Simulation summary

free pair of neutral chlorine and yttrium atoms, lowest state found, head-on (180° c.m. scattering), c.m. energies by scalar-relativistic MP2 (remark: not checked against measurements) => r_min at 3000 eV 0.3659 angstrom
the reaction I2* → 2 I* on Si-terminated NiSi2(111) by r²SCAN+rVV10//rev-vdW-DF2 (remark: the same calculation in rev-vdW-DF2 missed its lab check; no saddle was found on the path; the top lies below the separated reactants or products) => barrier along the proposed path, relative to the adsorbed reactant -0.05 eV, highest energy on the proposed pathway, relative to the vapour-phase reactant -1.00 eV
(10-10) slab in vacuum with 6 cation layers cleaved from bulk wurtzite GaN (space group P6_3mc), 2×1 supercell, 2 HCl adsorbed on each surface per 33 Å² cell by r²SCAN+rVV10 (remark: not checked against measurements; sensitive to the arrangement of H) => abs(E_vac(top face) − E_vac(bottom face)) 0.00 eV, change in ionization potential relative to the bare film (from the bulk VBM, averaged over both surfaces) 1.60 eV
P_Se–V_Se complex with both defects in the same Se plane of free-standing monolayer 2H-WSe2 by HSE (remark: a lower bound, as the guest's own compounds aren't counted; not checked against measurements) => formation energy for q = 0, W-rich, with μ_P set by black P 2.44 eV, formation energy for q = 0, Se-rich, with μ_P set by black P 4.38 eV
Si2V (No. 180), off-stoichiometric, +0.2 at.% V by RPBE + transition-state theory with r²SCAN vibrations (remark: the same calculation in r2SCAN missed its lab check on diffusion in compounds; leaves out a mechanism that could be faster; a lower path may exist) => E_a(V, ∥ c, 300 °C) for net transport, non-tracer 5.20 eV, log₁₀ of the c-axis V diffusivity for net mass transport (not the tracer diffusivity) in cm²/s at 100 °C -70.9, log₁₀ of the c-axis V diffusivity for net mass transport (not the tracer diffusivity) in cm²/s at 300 °C -46.4, log₁₀ of the c-axis V diffusivity for net mass transport (not the tracer diffusivity) in cm²/s at 400 °C -39.6
wet-etch step in which aqueous HF breaks the Si-O bond of SiH(OH)2-OSiH3 (a cluster representing HSQ), 3 added explicit waters, c(etchant) = 1 mol/L, along the associative path by LC-ωPBE-D3(BJ)/SMD//B3LYP-D4 (remark: this method missed its lab check; the change with temperature is unreliable) => lg(k/s⁻¹) per bond from Eyring theory at 80 °C and c(etchant) = 1 mol/L 2.8
solid Fe(C5Me5)2, molecular crystal, space group Cmce, 2 formula units per primitive cell by rev-vdW-DF2 => mean Fe–C bond distance 2.043 angstrom, shortest intermolecular carbon–carbon contact distance 3.43 angstrom, shortest intermolecular carbon–hydrogen contact distance 2.87 angstrom, shortest intermolecular hydrogen–hydrogen contact distance 2.38 angstrom
individual Pt atom on an uncovered TaC(100) substrate, unreacted on the surface by RPBE (remark: the same calculation in r2SCAN+rVV10 missed its lab check) => single-atom adsorption strength relative to the gas-phase atom (higher = more strongly bound) 4.15 eV
amorphous In-Ga-Zn oxide (In:Ga:Zn = 5:1:6), Zn atom (bonded to 5 O at 2.02 to 2.12 Å), defect-free, quenched sample 3 by r²SCAN with semicore states (remark: such values missed their lab check; a learned potential made the glass) => zinc-67 quadrupolar coupling C_Q 12.2 MHz
coincidence interface of Mo(110) with Si-terminated 3C-SiC(111), surface cell ratio 6:5, misorientation 19.5°, ε1 = 2.3% and ε2 = 0.2% in SiC by r²SCAN+rVV10 (remark: the same calculation in r2SCAN missed its lab check; an idealized interface; its electronic or magnetic state is unsure) => adhesion energy 4.25 J m-2, work of separation for a clean split at the interface, with no atoms transferred between the faces 4.71 J m-2
a-InGaZnO4 (cooled at 270 K/ps) with interstitial H, structure 1, 168 atoms per cell by HSE (remark: a learned potential made the glass; the activation energy is too high, to judge by measurements) => minimax barrier for long-range diffusion starting at the lowest-energy site, charge state +1 1.45 eV
amorphous Al2O3 (7.2 OH/nm²) after the reaction Mo(C6H6)2 → Mo(C6H6)* + C6H6, reaction Mo(C6H6)* + H2 → Mo(H2)* + C6H6 (with the co-reactant's H-H bond parted), in-plane cell area 1.11 nm² by r²SCAN+rVV10 (remark: not checked against measurements; a higher saddle may lie on the way; a lower path may exist; a spin crossing wasn't calculated; one patch of a glass that a learned potential made; the precursor's own reaction is doubtful; the products lie above the transition state; the slab has a lower form) => activation energy E_a referenced to the adsorbed state 0.65 eV, TS energy relative to separated reactants 0.25 eV